DFT results

## ZrSe2, isolated sheet, +2.4% uniaxial strain along a shortest lattice vector
PBEsol results
lowest optical phonon at the zone centre (negative if imaginary): 101.6 cm⁻¹

## GaInSb2 (P3m1, no. 156)
LDA results
lowest optical phonon at the zone centre (negative if imaginary): 32.11 cm⁻¹

## Al2GaBN4 (Pmm2, no. 25)
rev-vdW-DF2 results
lowest optical phonon at the zone centre (negative if imaginary): -163.5 cm⁻¹

## NbAlO4 (Pnc2, no. 30), -0.75% biaxial strain in the (100) plane
MACE-MPA-0 (machine-learned potential) results
lowest optical phonon at the zone centre (negative if imaginary): 130.9 cm⁻¹

## SiO2 (P1)
PBEsol results
lowest optical phonon at the zone centre (negative if imaginary): 50.42 cm⁻¹
mean electronic relative permittivity: 2.051
long-wavelength refractive index (mean over directions): 1.432
experiment: SiO2 (amorphous): electronic permittivity = 2.13; SiO2 (amorphous, fused silica): refractive index = 1.55 (at 200 nm)

## AuAlCl4 (C2/m)
PET-OMAD-S+D3(BJ) (machine-learned potential) results
lowest optical phonon at the zone centre (negative if imaginary): -50.04 cm⁻¹

## NiAs-type PtSn (P63/mmc), -1% uniaxial strain along [11-20]
optB88-vdW results
lowest optical phonon at the zone centre (negative if imaginary): 63.87 cm⁻¹

## Sb2S3 (R-3m, no. 166)
PBE+D3(BJ) results
lowest optical phonon at the zone centre (negative if imaginary): 55.95 cm⁻¹

## In3BN4 (Cm, no. 8)
GFN1-xTB (tight binding) results
lowest optical phonon at the zone centre (negative if imaginary): -476.5 cm⁻¹

## NiNbSi (F-43m, no. 216), at 4.5 GPa
PET-OMAD-S (machine-learned potential) results
lowest optical phonon at the zone centre (negative if imaginary): 268.8 cm⁻¹

## α-AlH3
PBE results
lowest optical phonon at the zone centre (negative if imaginary): 309.8 cm⁻¹

## BiCd2Cl (P-6m2, no. 187)
PBE results
lowest optical phonon at the zone centre (negative if imaginary): -35.24 cm⁻¹